First-principles data

At the B3LYP+SOC level, Ba₄YLu₃O₁₀ [C2, no. 5] shows an energy of mixing from Ba2Lu2O5 and Ba2Y2O5 in the Ima2 structure of -3.368 meV/atom.